First-principles data

Q: What does RPBE//r2SCAN+rVV10 give for Si(111), with one Cl on each top Si atom, after adsorbing 10.4 Cl per nm² (1.15 nm² cell) (remark: a rebuilt layer, which a real surface needn't reach; r2SCAN+rVV10 missed its lab check on level shifts)?
A: The E$_{vac}$(modified) − E$_{vac}$(unmodified), each relative to the potential deep in the slab is 0.20 eV.

Task: estimate the r2SCAN+rVV10 result for hydroxylated monoclinic HfO$_{2}$(-111), with 2.3 terminal OH and 2.3 bridging OH per nm², after replacing 3.1 OH per nm² by Cl (surface area of 1.31 nm² per cell).
Answer: E$_{vac}$(modified) − E$_{vac}$(unmodified), each relative to the potential deep in the slab 0.58 eV

Task: estimate the HSE06//r2SCAN+rVV10 result for a rearranged form of amorphous SiO2 with OH, after adsorbing 5.5 HF per nm² (1.45 nm² cell) (remark: a rebuilt layer, which a real surface needn't reach; one patch of a glass that a learned potential made).
Answer: E$_{vac}$(modified) − E$_{vac}$(unmodified), each relative to the potential deep in the slab 0.52 eV